complex of hydrogen with silicon-site boron close to where HfO2 meets (001)-oriented Si, 0.0 Å from the upper (001) face of Si, interface 1, into amorphous HfO2 by r²SCAN (remark: one site in one model; a metastable level in HSE06; the passivant doesn't stay bonded at the defect; the same calculation in HSE06 missed its lab check) => transition level above valence band of Si (-1/-2) 0.13 eV
an O vacancy near the interface of HfO2/SiO2 on Si(001) (model 2), 1.0 Å into the amorphous SiO2 from interface 3, the second interface of SiO2 with HfO2, at a site bonded to 2 Si by HSE (remark: one site in one model; a metastable level; not converged with the cell's size; this method missed its lab check) => transition level above valence band of Si (+2/+1) 0.33 eV, transition level below conduction band of Si (+2/+1) 0.80 eV, transition level above valence band of amorphous HfO2 (+2/+1) 3.07 eV, transition level below conduction band of amorphous HfO2 (+2/+1) 2.48 eV, transition level above valence band of amorphous SiO2 (+2/+1) 3.93 eV, transition level below conduction band of amorphous SiO2 (+2/+1) 3.54 eV
an O vacancy with added H and OH near the interface of SiO2 on Si(001) (model 3), 0.4 Å into the amorphous SiO2 from interface 1 by HSE (remark: one site in one model; one charge is only metastable; a lower structure may be missing; its depth differs with its charge; this method missed its lab check) => transition level above valence band of Si (+2/0) -0.54 eV